Formula, Space group, Method, Formation energy from the elements [eV atom⁻¹]
Ru2Ag2Co intermetallic, R3m, MACE-MPA-0 (machine-learned potential), 0.29